DFT results

compound; symmetry; theory; remark; formation energy [eV per atom]
LiNd2AgBi4; P-4m2; DFT (PBE); -; -0.62
BaPbMn2O6; P-6m2; DFT-LDA; doubtful: it includes the strain energy of another functional's geometry; -2.24